Simulation summary

Formula  Space group  Case  Theory  Remark  Substitution energy [eV]
GaCu3Sc2  R-3m  gallium-site lithium (LiGa), 1 in 4  HSE06  -  1.53
VCr2Mn  I4/mmm  Ni substituting for Mn, 1 in 8  MACE-MPA-0 (machine-learned potential)  -  0.54
In2Ba3Ge4  C2/m  germanium-site gallium (GaGe) (next to 3 In), 1 in 12  r2SCAN  -  0.38
Sc4Se3S  Cmmm  selenium-site chlorine (ClSe) (site 2 of 2), 1 in 12  r2SCAN  -  1.08
lautite (CuAsS)  -  sulfur-site bromine (BrS), 1 in 8  PET-OMat-S (machine-learned potential)  -  0.65
tantalum disilicide  P3212  silicon-site iridium (IrSi), 1 in 18  r2SCAN  -  1.05
InPdHf  P31m  indium-site lead (PbIn), 1 in 9  r2SCAN  -  0.77
NbSrNO2  Ima2  nitrogen-site germanium (GeN), 1 in 6  PET-OMat-S (machine-learned potential)  -  4.82
geikielite (magnesium metatitanate)  R-3  magnesium-site tantalum (TaMg), 1 in 14  BEEF-vdW  doubtful: it includes the strain energy of another functional's geometry  2.86
IrTiGe  P-6m2  germanium-site antimony (SbGe), 1 in 12  LDA  doubtful: it includes the strain energy of another functional's geometry  0.97
cubic cadmium selenide  F-43m  cadmium-site gold (AuCd), 1 in 16  PBEsol  -  2.05
BaSi6  Cmcm  silicon-site indium (InSi) (site 2 of 3), 1 in 36  r²SCAN+SOC  -  0.08